Computed values

[a search for hops corrected in HSE06 (with a learned potential, which alone relaxed some or all structures)] tetragonal bismuth oxychloride (P4/nmm, #129), ion: Cl, by: vacancy, directions: 1: Cl vacancy migration barrier along the lowest-energy path (HSE06) = 0.614 eV
[a search for hops corrected in HSE06 (with a learned potential, which alone relaxed some or all structures)] Cs4PbCl6 (R-3c): Cl vacancy migration barrier along the lowest-energy path (HSE06) = 0.264 eV
[a search for hops corrected in HSE06 (with a learned potential, which alone relaxed some or all structures)] Rb3KCdCl6 (R-3c): Cl vacancy migration barrier along the lowest-energy path (HSE06) = 0.316 eV